{"compound": "rhombohedral cadmium titanate", "method": "LDA", "remark": "doubtful", "directionally averaged hole effective mass (harmonic mean) [mₑ]": 1.642}
{"compound": "ordered In0.375Ga0.625Te0.125Se0.875", "space_group": "Cm, No. 8", "method": "PBE+D3", "directionally averaged hole effective mass (harmonic mean) [mₑ]": 0.150}
{"compound": "Mg6S3SeTe2", "space_group": "Pmm2, No. 25", "method": "PBEsol", "remark": "doubtful", "directionally averaged hole effective mass (harmonic mean) [mₑ]": 0.687}
{"compound": "ordered In0.25Ga0.75Se0.75S0.25", "space_group": "P3m1, No. 156", "method": "PBE", "directionally averaged hole effective mass (harmonic mean) [mₑ]": 0.202}
{"compound": "Ba2YInSe5", "space_group": "Cmc21", "method": "LDA", "directionally averaged hole effective mass (harmonic mean) [mₑ]": 0.463}
{"compound": "PbBi2ZrO6", "space_group": "R32, No. 155", "method": "PBEsol", "directionally averaged hole effective mass (harmonic mean) [mₑ]": 0.616}
{"compound": "WMo3O12", "space_group": "Pm", "system": "-2.4% uniaxial strain along [100]", "method": "PBEsol", "directionally averaged hole effective mass (harmonic mean) [mₑ]": 1.671}
{"compound": "PbMg5S3Se3", "space_group": "Cm, No. 8", "system": "2 GPa", "method": "r2SCAN", "remark": "doubtful", "directionally averaged hole effective mass (harmonic mean) [mₑ]": 1.204}